DFT results

Q: What does HSEsol give for SiAs2O5 (space group Cmc21)?
A: The volume per atom is 16.6 Å³ per atom.

Q: What does DFT (r2SCAN) give for the LaNi2Zn3(11-21) surface (space group P6/mmm, No. 191) (without spin polarization)?
A: The surface energy γ is 1.34 J/m^2.

Task: estimate the r2SCAN, against HSE06's band edges result for H at an interstitial site in perovskite SrHfS3 (space group Pnma, No. 62).
Answer: donor level below the CBM 0.17 eV, E_A − E_V 2.15 eV and ionisation energy of the defect's deepest level with respect to the closer band edge 0.17 eV

Q: What does DFT (r2SCAN) give for Li2AgSbS4 (space group I-42m, No. 121)?
A: The theoretical density is 3.45 g/cc, the formation energy with respect to competing phases is 0 meV/atom and the cohesive energy per atom is 3.26 eV/atom.

Task: estimate the r2SCAN+rVV10 result for Bi10MnTe7 (space group C2/m).
Answer: elastic shear modulus 20 GPa and tensile modulus 51 GPa

Q: What does DFT (r2SCAN) give for the ScNi(111) surface (space group Pm-3m, No. 221) (without spin polarization)?
A: The electron work function is 3.31 eV.

Q: What does hybrid DFT (HSE06) give for LiSbO3 (space group R3c, No. 161)?
A: The calculated VBM–CBM gap is 3.80 eV.

Task: estimate the DFT (r2SCAN) result for RhTi2Se4 (space group C2/m).
Answer: E_f -1.08 eV/atom

Q: What does DFT (r2SCAN) give for β-TeO3?
A: The bulk modulus K is 112 GPa.

Q: What does hybrid DFT (HSE06) give for HgBeTe2 (space group I-42d)?
A: The calculated VBM–CBM gap is 1.83 eV.

Task: estimate the r2SCAN0 result for BiMg16Si7O31F (space group Cm, No. 8).
Answer: calculated VBM–CBM gap 5.95 eV

Task: estimate the DFT (r2SCAN) result for Zn2V3AsO12 (space group P1, No. 1).
Answer: theoretical density 4.48 g/cc and cohesive energy per atom 5.07 eV/atom

Task: estimate the DFT (r2SCAN) result for the Ta2ReFeAl2(101) surface (space group Cmcm, No. 63).
Answer: electron work function 4.37 eV

Q: What does r2SCAN+rVV10 give for K4SnSe4 (space group P-43n)?
A: The E_f is -1.21 eV/atom.

Task: estimate the DFT (r2SCAN) result for Co2TiGe (space group Fm-3m).
Answer: theoretical density 8.10 g/cc, formation energy with respect to competing phases -50 meV/atom, cohesive energy per atom 5.01 eV/atom and density of states at the Fermi energy 0.20 per eV per atom

Task: estimate the DD-r2SCANH result for AlOF (space group Pnma).
Answer: calculated VBM–CBM gap 10.31 eV

Task: estimate the DFT (r2SCAN) result for Sc5Pt2In4 (space group Pbam).
Answer: theoretical density 7.80 g/cc, formation energy with respect to competing phases -12 meV/atom, cohesive energy per atom 4.64 eV/atom and density of states at the Fermi energy 0.46 per eV per atom

Task: estimate the DFT (r2SCAN) result for the PrScS3(121) surface (space group Pnma, No. 62) (alternative termination).
Answer: surface energy γ 0.81 J/m^2

Q: What does DFT (r2SCAN) give for CaYAlO4 (space group Cmcm)?
A: The theoretical density is 4.67 g/cc, the formation energy with respect to competing phases is 27 meV/atom and the cohesive energy per atom is 6.51 eV/atom.

Task: estimate the DFT (r2SCAN) result for CeMgZr3N6 (space group R3m).
Answer: E_f -1.66 eV/atom

Q: What does r2SCAN+rVV10 give for the (001) surface of Cs2Pt2In (space group Immm)?
A: The electron work function is 1.60 eV.

Q: What does r2SCAN+U give for K6FeW2O12 (space group C2/m, No. 12)?
A: The elastic shear modulus is 11 GPa and the tensile modulus is 31 GPa.

Q: What does the study of adsorption in HSE06+D4 (starting from r2SCAN's structures) give for the Ag2MgHf3Se8(0001) surface (space group R-3m, No. 166) (slab: large)?
A: The adsorption energy E_ads of CO calculated using HSE06 with the D4 dispersion correction is -0.60 eV.

Task: estimate the RPBE result for the Pd6Ge2Te(10-12) surface (space group P-62c, No. 190).
Answer: RPBE adsorption energy of H -0.12 eV

Task: estimate the r2SCAN, from the Fermi surface result for MoBe2 (space group P63/mmc, No. 194).
Answer: mean free-carrier plasma frequency ω_pl 2.83 eV

Task: estimate the DFT (r2SCAN) result for the TaWPt2(221) surface (space group P4/mmm, No. 123).
Answer: surface energy γ 2.75 J/m^2

Task: estimate the RPBE result for the Sc2GeN(10-10) surface (space group P63/mmc, No. 194).
Answer: RPBE adsorption energy of N -0.72 eV

Q: What does hybrid DFT (HSE06) give for La2GeSi3 (space group Imm2, No. 44)?
A: The calculated VBM–CBM gap is 0.00 eV.

Q: What does DFT (r2SCAN) give for LuO(OH) (space group Pnma, No. 62)?
A: The total magnetic moment per atom is 0.00 μB per atom.

Task: estimate the r2SCAN+rVV10 result for MgIrAl2 (space group P4/mmm).
Answer: bulk modulus K 108 GPa

Q: What does DFT (r2SCAN) give for the (11-24) surface of NiAs-type MgTe (space group P63/mmc)?
A: The surface energy γ is 0.41 J/m^2.

Q: What does DFT (r2SCAN) give for the Y3C2(30-1) surface (space group C2/m, No. 12)?
A: The electron work function is 3.09 eV.